DFT results

We ran HSE06 hybrid DFT on MgCd2Hg4Te7 in Cm and found that its theoretical largest gap near EF is 0.792 eV and its theoretical HOMO-LUMO gap is 0.792 eV.